crystal & space group & method & result \\
\hline
GaRu$_3$SiP & #19 & r²SCAN with spin-orbit coupling & r2SCAN spin splitting at the valence band maximum 3 meV; α$_R$ (VBM, r2SCAN) 0.12 eV Å; single-axis spin fraction at the valence band edge in r²SCAN 100 %; overall single-axis fraction of the VBM spin texture (r2SCAN) 100 %; conduction-band-edge spin splitting calculated with r²SCAN 43 meV \\
AgLiGe$_2$Te$_3$ & #160 & r²SCAN with spin-orbit coupling & r2SCAN spin splitting at the valence band maximum 48 meV; conduction-band-edge spin splitting calculated with r²SCAN 10 meV; Rashba coupling strength α$_R$ at the bottom of the conduction band in r2SCAN 0.57 eV Å; proportion of conduction band edge spin polarization along one axis, r2SCAN meta-GGA 50 %; overall single-axis fraction of the CBM spin texture (r2SCAN) 50 % \\
GaInTeO$_6$ & #149 & r²SCAN with spin-orbit coupling & r2SCAN spin splitting at the valence band maximum 2 meV; conduction-band-edge spin splitting calculated with r²SCAN 0.000 meV; Rashba coupling strength α$_R$ at the bottom of the conduction band in r2SCAN 0.00 eV Å; ΔE$_{valley}$ (VBM, r2SCAN) 2 meV \\
Na$_2$Cr$_2$O$_7$ (disodium dichromate) & #12 & r²SCAN with spin-orbit coupling & r2SCAN spin splitting at the valence band maximum 0.000 meV; α$_R$ (VBM, r2SCAN) 0.00 eV Å; conduction-band-edge spin splitting calculated with r²SCAN 0.000 meV; Rashba coupling strength α$_R$ at the bottom of the conduction band in r2SCAN 0.00 eV Å; ΔE$_{valley}$ (VBM, r2SCAN) 0.000 meV \\
Bi$_2$GeTe$_4$ & #160 & r²SCAN with spin-orbit coupling & r2SCAN spin splitting at the valence band maximum 4 meV; α$_R$ (VBM, r2SCAN) 0.41 eV Å; single-axis spin fraction at the valence band edge in r²SCAN 50 %; overall single-axis fraction of the VBM spin texture (r2SCAN) 50 %; conduction-band-edge spin splitting calculated with r²SCAN 7 meV \\
InTeCl (indium telluride chloride) & #6 & r²SCAN with spin-orbit coupling & r2SCAN spin splitting at the valence band maximum 0.000 meV; α$_R$ (VBM, r2SCAN) 0.06 eV Å; single-axis spin fraction at the valence band edge in r²SCAN 100 %; overall single-axis fraction of the VBM spin texture (r2SCAN) 99 %; conduction-band-edge spin splitting calculated with r²SCAN 0.000 meV \\
SbTeI & P3m1 & r²SCAN with spin-orbit coupling & r2SCAN spin splitting at the valence band maximum 174 meV; α$_R$ (VBM, r2SCAN) 1.80 eV Å; single-axis spin fraction at the valence band edge in r²SCAN 50 %; overall single-axis fraction of the VBM spin texture (r2SCAN) 50 %; conduction-band-edge spin splitting calculated with r²SCAN 211 meV \\
PdCsBr$_3$ & #12 & r²SCAN with spin-orbit coupling & r2SCAN spin splitting at the valence band maximum 0.000 meV; α$_R$ (VBM, r2SCAN) 0.00 eV Å; conduction-band-edge spin splitting calculated with r²SCAN 0.000 meV; Rashba coupling strength α$_R$ at the bottom of the conduction band in r2SCAN 0.00 eV Å; ΔE$_{valley}$ (VBM, r2SCAN) 0.000 meV \\
BiSiTe3 & R-3 & r²SCAN with spin-orbit coupling & r2SCAN spin splitting at the valence band maximum 0.000 meV; α$_R$ (VBM, r2SCAN) 0.00 eV Å; conduction-band-edge spin splitting calculated with r²SCAN 0.000 meV; Rashba coupling strength α$_R$ at the bottom of the conduction band in r2SCAN 0.00 eV Å; ΔE$_{valley}$ (VBM, r2SCAN) 0.000 meV \\
PbTeI$_6$ & #146 & r²SCAN with spin-orbit coupling & r2SCAN spin splitting at the valence band maximum 132 meV; conduction-band-edge spin splitting calculated with r²SCAN 34 meV; Rashba coupling strength α$_R$ at the bottom of the conduction band in r2SCAN 0.17 eV Å; proportion of conduction band edge spin polarization along one axis, r2SCAN meta-GGA 78 %; overall single-axis fraction of the CBM spin texture (r2SCAN) 43 % \\
Sn$_3$Pt$_7$Se$_{12}$ & #6 & r²SCAN with spin-orbit coupling & r2SCAN spin splitting at the valence band maximum 29 meV; conduction-band-edge spin splitting calculated with r²SCAN 1 meV; ΔE$_{valley}$ (VBM, r2SCAN) 0.000 meV \\
Pb$_2$RbSbTe & #160 & r²SCAN with spin-orbit coupling & r2SCAN spin splitting at the valence band maximum 93 meV; α$_R$ (VBM, r2SCAN) 1.45 eV Å; single-axis spin fraction at the valence band edge in r²SCAN 50 %; conduction-band-edge spin splitting calculated with r²SCAN 11 meV; Rashba coupling strength α$_R$ at the bottom of the conduction band in r2SCAN 1.00 eV Å \\